DFT results

Task: estimate the GGA-PBEsol result for Pb₂Zn₃STe₄ (space group R3m, #160) (remark: without LO-TO splitting).
Answer: top zone-centre optical mode 248 cm^-1

Q: What does GGA-PBEsol give for Au₈MnCu₃ (space group C2/m, #12)?
A: The ΔEf is -0.03 eV/atom.

Q: What does GGA-PBEsol give for Cs₃La₃S₃Te₂Se (space group Cm, #8)?
A: The transverse sound velocity vt of the polycrystalline aggregate is 1.927 km s⁻¹ and the Debye temperature (elastic) is 194.8 K.

Task: estimate the PET-MAD-S 1.6 (machine-learned potential) result for half-Heusler HfPtGe (space group F-43m).
Answer: bulk modulus K 154 GPa

Q: What does r²SCAN give for In4Ga2P3As3 (space group P3m1)?
A: The lowest zone-center optical phonon frequency (negative if imaginary) is 32.74 cm^-1.

Task: estimate the MACE-MPA-0 (machine-learned potential) result for CoNi₃Pd₂ (space group P3m1, #156).
Answer: lowest zone-center optical phonon frequency (negative if imaginary) 57.88 cm^-1

Q: What does LDA give for Ag₂ZnCl₄ (space group I4̄2m, #121)?
A: The calculated energy gap is 2.05 eV.

Task: estimate the SevenNet-0 (machine-learned potential) result for ordered In₀.₂Ga₀.₄Al₀.₄As (space group I4̄m2, #119) (ε_[110] = +1.5%, uniaxial).
Answer: energy difference ΔE with respect to the unstrained lattice 0.890 meV per atom and uniaxial stress σ (positive in tension) 0.774 GPa

Task: estimate the GGA-PBEsol result for CaTi₂Ir₃ (space group P4/mmm, #123).
Answer: bulk modulus K 158 GPa

Q: What does HSE give for BaMgO₂ (space group P3₁21, #152)?
A: The calculated minimum direct energy gap is 4.819 eV.

Q: What does LDA give for TaV₃Ge₂C₂ (space group P3m1, #156)?
A: The atomic volume is 11.9 Å³ per atom.

Q: What does GGA-PBEsol give for Cs₂AsNO₆ (space group Pmm2, #25) (remark: doubtful)?
A: The mh* (harmonic average over directions) is 9.271 m_e.

Q: What does PET-OMat-S (machine-learned potential) give for SrHfNiAs₂ (space group I4̄m2, #119)?
A: The elastic tensor component C44 is 15.69 GPa, the ν_VRH is 0.339, the speed of sound (longitudinal, polycrystalline) is 3.659 km s⁻¹, the transverse sound velocity vt of the polycrystalline aggregate is 1.806 km s⁻¹ and the Debye temperature (elastic) is 215.8 K.

Task: estimate the GGA-PBEsol result for NbV₂C₂ (space group R3̄m, #166) (remark: without LO-TO splitting).
Answer: top zone-centre optical mode 642 cm^-1

Task: estimate the r²SCAN result for NaGaAs (space group C2/m) (-1% biaxial strain in the (001) plane).
Answer: atomic volume 22.9 Å³ per atom

Q: What does r2SCAN+D3(BJ) give for WTiSe₃Te (space group P3m1, #156) (-1.5% isotropic strain within the (0001) plane) (remark: without LO-TO splitting)?
A: The top zone-centre optical mode is 350 cm^-1.